At the ωB97M-V//ωB97X-D3(BJ) level, the gas-phase dissociation SbCl2(OtBu)⁻ → SbCl(OtBu)⁻ + Cl (remark: not checked against measurements) shows an E_diss at 0 K of 3.50 eV. According to RPBE//rev-vdW-DF2, the reaction Mo(CH2CHCH2)Cp(CO)2* → Mo(CH2CHCH2)(CO)2* + (Cp)* on Mo(321) precovered with 6.6 CO per nm² (lateral cell area: 1.67 nm²) (remark: the barrier may be far too high, as the path may not begin at the reactant's lowest pose; the path may rise further; any barrier to entering the layer is left out; only an estimate, as no saddle converged) has a transition-state energy referenced to the vapour-phase reactant of 2.59 eV.